Computed values

Formula	Symmetry	Case	Theory	Remark	Result
Ni8Cd	I4/mmm	-	MACE-MPA-0 (machine-learned potential)	-	B_0 172 GPa
BaF6Mn2	P-31m	parallel spin configuration	DFT (PBEsol)	-	unit-cell edge length a 5.566 Å; cell length c 5.480 Å; crystallographic density D_x 4.079 g/cm³; mean NN distance 2.164 Å
Hf4N3	C2/m	(001) plane strained biaxially by -1%	DFT (PBEsol)	-	cell volume per atom 12.8 A^3/atom
Al3TaTi2	Cmmm	uniaxially strained by -3.6% along [100]	SOGGA11	-	DOS near E_F (about ±0.2 eV) 0.712 states/eV per atom; elastic strain energy 7.265 meV per atom; uniaxial normal stress (compression negative) -3.219 GPa
Al2GaMn	I4/mmm	-	DFT-LDA	-	cell volume per atom 13.2 A^3/atom
CoFe3Nb2	P63/mmc	under 12 GPa	PBEsol+DMFT	-	calculated energy band gap 0.00 eV
Al2As3In2N	P3m1	-	DFT (PBEsol)	-	optical reflectance for 589 nm light 33.03 %; index of refraction at 589 nm 3.634; extinction coefficient at 589 nm 0.479; index of refraction at 193 nm 1.349; extinction coefficient at 193 nm 2.417
Al2Cu3RhZr2	P3m1	-	PET-OMat-S (machine-learned potential)	-	min. optical phonon freq. at Γ (imag. as negative) 103.5 cm^-1
AgBi3Na2S8Zr	C2/m	-	HLE17	-	calculated energy band gap 1.92 eV
MoSe6VW	P3m1	-	rVV10	-	min. optical phonon freq. at Γ (imag. as negative) 18.96 cm^-1
CdCsF5Rb2	Immm	(100) plane strained biaxially by -1.5%	r2SCAN meta-GGA	doubtful	direction-averaged hole mass m_h (harmonic mean) 1.950 m₀
NiV	I41/amd	-	HSE06 hybrid DFT	-	DOS near E_F (about ±0.2 eV) 0.419 states/eV per atom; spin polarization near E_F -4.63 %; largest on-site spin moment 1.337 μ_B